Computed values

Q: What does PBE0-D3(BJ) give for the gas-phase reaction Co(acnac)2 → Co(acnac) + acnac (acnac: 4-methylamino-3-penten-2-onato) (remark: a ground state's spin is unsure)?
A: The reactant Co-N distance to the leaving group is 1.962 angstrom, the reactant Co-O distance to the leaving group is 1.926 angstrom, the total Mayer-Wiberg bond order to the leaving ligand is 0.67, the QTAIM charge of the leaving ligand in the reactant is -0.66 e and the electronic dissociation energy with fragments kept at their geometries in the reactant is 511 kJ mol⁻¹.